DFT results

crystal	case	functional	remark	V_O filling energy per ½F2 (charge 0 vacant, +1 occupied, ε_F at the CBM, negative if energy is released) [eV]	V_O filling energy per ½F2 (charge +2 vacant, +1 occupied, ε_F at the CBM, negative if energy is released) [eV]
fluorine substituting for oxygen in amorphous InGaZnO4 generated with a cooling rate of 270 K/ps	at an O site originally bonded to Ga at 1.90 Å, Ga at 2.04 Å, In at 2.12 Å, In at 2.30 Å	DFT-HSE06	a learned potential made the glass; not checked against measurements; one site in one model	-4.65	-3.51